{"formula": "TiVMn", "sg": "Cmcm", "xc": "r²SCAN", "formation energy [eV atom⁻¹]": -0.12}
{"formula": "K2ZnTe2", "sg": "I4/mmm", "xc": "an optimally tuned hybrid (PBE-based, with a spin-orbit correction)", "calculated energy difference ΔE_g between the smallest direct and fundamental band gaps using the optimally tuned (OT) hybrid [eV]": 0.49}